According to HISS+SOC, monoclinic Cu2CdPbS2Se2 (#5) has a volume of 23 Å³/atom.
At the HSE03+SOC level, tetragonal ScPd5S (#123) shows a volume of 16 Å³/atom.
According to PET-OMat-S (machine-learned potential), cubic ZrZnCoAl (#216) has a lowest optical phonon frequency at Γ (imaginary shown as negative) of 128.9 cm⁻¹.
According to DFT (PBEsol), InAl2N3 (P3m1) (-3% uniaxial strain along [0001]) has a volume of 12 Å³/atom.